fluorinated monoclinic HfO2(-111) surface at a F coverage of 18.3 nm⁻², reaction Hf(OH)3* + F* + H2O(g) → Hf(OH)4* + HF(g) at a top Hf atom (originally bonded to 6 F; already out on the surface, 6.3 Å from its lattice site), rebuilt surface geometry, in-plane cell area 1.31 nm² by r2SCAN+rVV10 (remark: not checked against measurements; a state is an ion pair, not a neutral adsorbed molecule; a state may be metastable; includes a rearrangement of the surface; the surface has many rebuilt forms, and lower ones may exist; the surface is metastable, as it has a lower form) -> ligand uptake energy (negative = exothermic) 0.20 eV
(-111) surface of β-ZrF4, reaction Zr(NMe2)3* + F* + Ga(NMe2)3(g) → Zr(NMe2)4* + GaF(NMe2)2(g) at a top Zr atom (originally bonded to 6 F), surface area of 1.80 nm² per cell by HSE06-D3(BJ)//r2SCAN+rVV10 (remark: not checked against measurements; a state may be metastable) -> ligand uptake energy (negative = exothermic) 0.44 eV